When HgCdPCl (Pna21) is calculated with r²SCAN+rVV10, the calculated E_g is 2.34 eV.